Calculated properties

## YAu3Al3 (space group P21/m)
r²SCAN results
average QTAIM charge of Y: 1.73 e
average QTAIM charge of Au: -2.25 e
average QTAIM charge of Al: 1.67 e

## Li2RhF6 (space group P42/mnm)
r²SCAN results
saturation magnetisation μ_0M_s: 0.12 T